Simulation summary

PBEsol gives monoclinic BaAgCuSeS [C2/m] a harmonic average of the effective mass of holes over crystal directions of 0.543 m_0 and a maximum zone-centre phonon frequency ω_max of the modelled cell of 374.9 cm⁻¹. r²SCAN predicts that trigonal AlSiS₃ [P-31m] has a harmonic average of the effective mass of holes over crystal directions of 0.501 m_0, a Hill-averaged shear modulus GH of 48.53 GPa, a Young's modulus (Voigt–Reuss–Hill average) of 119.7 GPa, a C11 of 175.9 GPa, a C12 of 49.07 GPa and a C13 of 34.49 GPa. PBEsol predicts that a 2D sheet of InSiTe₃ has a harmonic average of the effective mass of holes over crystal directions of 0.302 m_0. HISS gives a 2D sheet of hexagonal nickel chloride (NiCl₂) [P6₃mc] (thickness 1 layer) a harmonic average of the effective mass of holes over crystal directions of 0.774 m_0 and a maximum site-projected spin moment of 1.713 Bohr magnetons.